Calculated properties

1. SnTi₂O₆ (10-11) [P-31m], 12.4 Å film: r2SCAN electron affinity χ 4.86 eV
2. AgPd₂Sb, (110)-oriented slab, about 9 Å thick (on the ordered crystal's own axes): BLYP electron work function 4.20 eV
3. MnPt2Al4 [R-3m], neutral Mn-on-Al antisite (11-fold site), 28-atom cell: PBEsol electronic density of states near the Fermi level (within about 0.4 eV) 0.573 states/eV per atom, electron spin polarization in an energy window around E_F -54.20 %, total magnetization of the cell 12.99 μB, maximum spin magnetic moment on a single atom 3.518 μB
4. Co4Pd3 [Immm]: PBEsol (remark: without LO-TO splitting) maximum zone-center phonon frequency (no LO-TO splitting) 269 cm^-1
5. ScY₂La₃O₉ [Cm], substitutional Ti impurity at the Y site (site 2 of 2), 1 in 4: PBEsol (remark: doubtful: the result may have an error that comes from the set-up or the analysis) average of the 7 shortest interatomic distances from the doping site 2.365 Å
6. ZnMnF₄ (010) [P2₁/c], 4.8 Å film: HSE06 (remark: not the ground state) surface energy 0.49 J/m^2
7. CuZrHfSi₄, (001)-oriented slab, about 7 Å thick (on the ordered crystal's own axes), with Zn for the outermost Cu: PBEsol computed electronic band gap 0.00 eV
8. Nb2Tl5S4Cl9 [Immm], Hg substituting for Tl (6-fold site), 1 in 10: PBEsol energy of substitution 1.68 eV
9. Ge₃O₄ (010) [Pbam], 16.7 Å film: HSE06 surface energy 0.32 J/m^2
10. SnTe [Pnma], isolated sheet, 1 layer: r2SCAN (remark: doubtful: it includes the strain energy of another functional's geometry) formation energy -0.18 eV atom⁻¹
11. FeNi₃ [Cm], neutral vacancy on the Ni sublattice (site 2 of 4), 32-atom cell, Ni-rich: PBEsol formation energy 1.78 eV
12. Hf₂ScLiO₆ [R3], substitutional Co impurity at the Li site, 1 in 4: HSE06 computed energy separation between the highest filled and lowest empty states 2.611 eV, total magnetization of the cell 2 μB, maximum spin magnetic moment on a single atom 1.975 μB
13. CrK₃H₆ (110) [Fm-3m], 5.9 Å film: r²SCAN+rVV10 VBM depth below vacuum 3.68 eV
14. In2Al5Sb7 [I-4m2], Cd substituting for Al (site 3 of 3), 1 in 10: optB88-vdW energy of substitution 0.92 eV
15. Y₄AsTe₃ [I4/mmm]: r²SCAN+SOC electronic density of states near the Fermi level (within about 0.2 eV) 0.413 states/eV per atom
16. Sc₃N₂ [P-3m1], neutral vacancy on the Sc sublattice (3-fold site), 35-atom cell: HSE06 electronic density of states near the Fermi level (within about 0.4 eV) 0.224 states/eV per atom
17. Hf6C5 [R-3m], Nb substituting for Hf (site 2 of 3), 1 in 18: PBEsol unit-cell edge length a 3.596 Å, unit cell dimension c 41.41 Å, average of the 4 shortest interatomic distances from the doping site 2.181 Å, ΔV_atom/V_atom -0.764 %
18. NaK₃P₂O₆F₂ [P-3m1], neutral interstitial F, 42-atom cell: PBEsol (remark: doubtful) total magnetization of the cell 1 μB
19. W₂Nb₂S₅Se₃ [Cm]: rev-vdW-DF2 electronic density of states near the Fermi level (within about 0.4 eV) 0.389 states/eV per atom
20. CdLiRbS₂ (010) [C2/m], 6.3 Å film: HSE06 electron affinity χ 2.79 eV
21. Au₂BaGeS₂Se₂ [P2₁2₁2]: r2SCAN formation energy -0.85 eV atom⁻¹
22. NiAgCu4Al2 [R3m], (11-20) surface, 6.2 Å film: r²SCAN+rVV10 computed electronic band gap 0.00 eV
23. Pd₉Ta₂Te [P4/mmm], substitutional Nb impurity at the Ta site, 1 in 4: PBEsol energy of substitution 0.25 eV
24. CaTeO4 [P2/c], Sc substituting for Ca, 1 in 8: r2SCAN energy of substitution -0.45 eV
25. BiSn₅Y₈ [I-4], neutral vacancy on the Y sublattice (site 1 of 2), 28-atom cell, from the pure elements: r2SCAN formation energy 2.07 eV
26. CoNa₂S₂ [Ibam], substitutional As impurity at the S site, 1 in 12: HSE06 electronic density of states near the Fermi level (within about 0.4 eV) 0.033 states/eV per atom, electron spin polarization in an energy window around E_F 98.43 %, total magnetization of the cell 17 μB, maximum spin magnetic moment on a single atom 2.441 μB
27. Zn₂Au₃Ti (110) [P4/mmm], 4.3 Å film: PBEsol electron work function 4.45 eV
28. InCuSTe (010) [Cc], 12.4 Å film: HSE03 computed smallest valence-to-conduction band gap at the same k-point 1.441 eV
29. V₂Ti, (110)-oriented slab, about 9 Å thick: r2SCAN electronic density of states near the Fermi level (within about 0.2 eV) 1.461 states/eV per atom
30. ordered Cd₀.₇₅Hg₀.₂₅Te (11-20) [P3m1], 11.5 Å film: LDA VBM depth below vacuum 5.43 eV
31. 2H-SnS₂, substitutional vanadium impurity at the Sn site, 1 in 9: rev-vdW-DF2 maximum spin magnetic moment on a single atom 0.971 μB
32. FeRbSe₂ [C2/c], substitutional As impurity at the Se site, 1 in 16: SCAN+rVV10 (remark: doubtful: it includes the strain energy of another functional's geometry) energy of substitution 1.89 eV